Computed values

The ligand transfer F* + SiCl4 → Cl* + SiFCl3, which hands Cl to a top Ga atom (originally bonded to 5 F; already with 1 Cl in place of as many F) on GaF3(01-12) at its fivefold site (2.01 nm² cell) was studied in ωB97M-V//r2SCAN+rVV10 (remark: not checked against measurements; other bonds change too; the ligand ends on another atom), where its reaction energy (from the separated reactants to the separated products) equals -0.96 eV and its desorption energy of the gaseous product equals 0.33 eV.

Within r²SCAN, Al3Ta (I4/mmm, No. 139) (D0₂₂ structure, P = 8 GPa held constant, shear system (001)[010], other stresses relaxed, stress and strain taken relative to the state at pressure) is found to have a strain normal to the plane (at 1.4% shear strain) of 0.0 %, a strain normal to the plane (at 3.5% shear strain) of 0.1 %, a strain normal to the plane (at 7% shear strain) of 0.4 %, a strain normal to the plane (at 10.5% shear strain) of 1.0 %, a strain normal to the plane (at 14% shear strain) of 1.7 % and a strain normal to the plane (at 17.5% shear strain) of 2.6 %.

Within optB88-vdW//rev-vdW-DF2, the reaction SiH3N(CH3)2* → SiH2N(CH3)2* + H* on Ni-terminated δ-Ni2Si(100) (axes b < a < c) precovered with 2.9 CH2CHCH2 per nm² (1.05 nm² cell) (remark: the same calculation in rev-vdW-DF2 missed its lab check on clean surfaces' barriers; the layer rearranges into a higher form than its reference, and a lower one may exist; the top lies below the separated reactants or products) is found to have an energy of the transition state relative to the gas-phase reactant of -1.34 eV and an energy of the transition state less that on the clean surface, both relative to the gas of 0.64 eV.

A surface Al atom (bonded to 2 F and 2 O, and to F of the adsorbate; 1.0 Å below the adsorbate-free surface's top heavy atom) beside reacted F2 (split into 2 × F (on Al)) on F-terminated amorphous Al2O3 (7.2 F nm⁻²) (adsorption density 0.90 nm⁻²) was studied in r2SCAN on r2SCAN+rVV10 geometries (remark: one small patch, and a learned potential made the glass; the surface is metastable, as it has a lower form; other products may be lower), where its Bader charge of Al (ground state) equals 2.52 e and its Bader charge of Al (with the core hole, counting its charge) equals 2.99 e.